{"compound": "VP", "system": "(10-10) film, about 8 Å thick, with As for the outermost P", "method": "WC", "mean density of states in a window of roughly ±0.2 eV centred on E_F [states/eV per atom]": 0.927, "DOS spin polarization near E_F [%]": -5.27, "maximum local spin moment [μB]": 0.429}
{"compound": "(100) NbW2 surface", "space_group": "#139", "system": "4.8 Å film", "method": "PBE", "mean density of states in a window of roughly ±0.2 eV centred on E_F [states/eV per atom]": 1.593}
{"compound": "(10-10) ZrTi2N3 surface", "space_group": "#164", "system": "5.3 Å film", "method": "PBE", "mean density of states in a window of roughly ±0.2 eV centred on E_F [states/eV per atom]": 0.530}
{"compound": "FeCoNi", "system": "slab model of the (100) surface, about 12 Å thick ({0001} on the underlying hexagonal axes)", "method": "PBE", "mean density of states in a window of roughly ±0.2 eV centred on E_F [states/eV per atom]": 1.198, "DOS spin polarization near E_F [%]": -22.40, "maximum local spin moment [μB]": 2.111}
{"compound": "TiTaCN", "space_group": "R3m", "system": "(11-20) surface, 6.1 Å film", "method": "r2SCAN", "mean density of states in a window of roughly ±0.2 eV centred on E_F [states/eV per atom]": 0.408}
{"compound": "(001) rock-salt hafnium mononitride surface", "space_group": "#225", "system": "9.1 Å film", "method": "revPBE", "mean density of states in a window of roughly ±0.2 eV centred on E_F [states/eV per atom]": 0.387}
{"compound": "(10-10) Lu4IrCuZn2 surface", "space_group": "#166", "system": "5.5 Å film", "method": "PBEsol", "remark": "doubtful", "mean density of states in a window of roughly ±0.2 eV centred on E_F [states/eV per atom]": 0.773}
{"compound": "(11-20) Ti2CN surface", "space_group": "#166", "system": "6.1 Å film", "method": "vdW-DF", "mean density of states in a window of roughly ±0.2 eV centred on E_F [states/eV per atom]": 0.588}
{"compound": "CdZn", "space_group": "#187", "method": "PBEsol", "mean density of states in a window of roughly ±0.2 eV centred on E_F [states/eV per atom]": 0.315, "avg. Fermi velocity v_F [10⁵ m/s]": 11.97}
{"compound": "TaNbCN", "space_group": "R3m", "system": "(11-20) surface, 9.4 Å film", "method": "RPBE", "mean density of states in a window of roughly ±0.2 eV centred on E_F [states/eV per atom]": 0.450}
{"compound": "(100) SrCu2Sb2 surface", "space_group": "#129", "system": "11.3 Å film", "method": "r2SCAN", "mean density of states in a window of roughly ±0.2 eV centred on E_F [states/eV per atom]": 0.288}
{"compound": "1T-platinum diselenide", "method": "r2SCAN", "mean density of states in a window of roughly ±0.2 eV centred on E_F [states/eV per atom]": 0.195, "avg. Fermi velocity v_F [10⁵ m/s]": 4.649}
{"compound": "(001) HfTiN2 surface", "space_group": "#59", "system": "15.8 Å film", "method": "r2SCAN+D3(BJ)-ATM", "mean density of states in a window of roughly ±0.2 eV centred on E_F [states/eV per atom]": 0.363}
{"compound": "(100) TiVO4 surface", "space_group": "#113", "system": "4.6 Å film", "method": "r2SCAN", "mean density of states in a window of roughly ±0.2 eV centred on E_F [states/eV per atom]": 0.249, "DOS spin polarization near E_F [%]": 100, "maximum local spin moment [μB]": 0.713}
{"compound": "(010) TiPtNiAl3 surface", "space_group": "#38", "system": "3.9 Å film", "method": "r2SCAN", "mean density of states in a window of roughly ±0.2 eV centred on E_F [states/eV per atom]": 0.687}
{"compound": "ZrPtSi2", "space_group": "Pmn21", "system": "(100) surface, 8.1 Å film", "method": "r2SCAN", "mean density of states in a window of roughly ±0.2 eV centred on E_F [states/eV per atom]": 0.347}
{"compound": "PdNiGe2", "space_group": "Pmn21", "system": "(100) surface, 5.2 Å film", "method": "PBE", "mean density of states in a window of roughly ±0.2 eV centred on E_F [states/eV per atom]": 0.429}
{"compound": "(100) Hf4PtCd surface", "space_group": "#12", "system": "11.3 Å film", "method": "r2SCAN", "mean density of states in a window of roughly ±0.2 eV centred on E_F [states/eV per atom]": 0.960}
{"compound": "(11-20) CoFe surface", "space_group": "#166", "system": "6.2 Å film", "method": "PBEsol", "remark": "doubtful", "mean density of states in a window of roughly ±0.2 eV centred on E_F [states/eV per atom]": 1.203, "DOS spin polarization near E_F [%]": -73.78}
{"compound": "(110) NbW6 surface", "space_group": "#12", "system": "8.8 Å film", "method": "PBEsol", "mean density of states in a window of roughly ±0.2 eV centred on E_F [states/eV per atom]": 0.732}
{"compound": "(10-10) hexagonal Laves phase ZrOs2 surface", "system": "4.5 Å film", "method": "r2SCAN", "mean density of states in a window of roughly ±0.2 eV centred on E_F [states/eV per atom]": 1.123}
{"compound": "WMo", "system": "slab model of the (100) surface, about 8 Å thick", "method": "PBEsol", "mean density of states in a window of roughly ±0.2 eV centred on E_F [states/eV per atom]": 1.339}
{"compound": "Fe2Co", "system": "slab model of the (010) surface, about 8 Å thick ({110} on the underlying cubic axes)", "method": "PBEsol", "mean density of states in a window of roughly ±0.2 eV centred on E_F [states/eV per atom]": 0.894, "DOS spin polarization near E_F [%]": -51.06, "maximum local spin moment [μB]": 2.679}
{"compound": "TiSi", "system": "(010) film, about 13 Å thick, with Ta for the outermost Ti", "method": "PW91", "mean density of states in a window of roughly ±0.2 eV centred on E_F [states/eV per atom]": 0.683}